Calculated properties

Sc2KRbAs2O in I4mm, (100) slab, 6.5 Å film
functional: DFT-r2SCAN
nearest-neighbor distance averaged over all atoms: 2.624 Å
film thickness t from the outermost nuclear positions: 5.007 Å
smallest interatomic separation: 2.099 Å

Pu4SeS3 in Pm-3m, neutral vacancy on the Pu sublattice (V_Pu) (next to 6 S), 32-atom cell
functional: DFT-PBEsol
mean outward relaxation of the nearest neighbours around the defect: 0.048 Å
maximum host-atom displacement: 0.048 Å

Eu2RuH6 in Fm-3m, (110) surface, 5.2 Å film
functional: EV93
max. atomic spin moment ms: 6.618 μB

Rh3La4 in I-43d, neutral vacancy on the La sublattice (V_La), 28-atom cell
functional: DFT-r2SCAN
mean outward relaxation of the nearest neighbours around the defect: 0.522 Å
maximum host-atom displacement: 1.607 Å